Crystal, Symmetry, Method, Volume [Å³/atom]
cubic perovskite SrCsCl3, -, DFT (r2SCAN), 36.5
magnesium platinum bromide (MgPtBr4), P-42c, hybrid DFT (HSE06), 30.7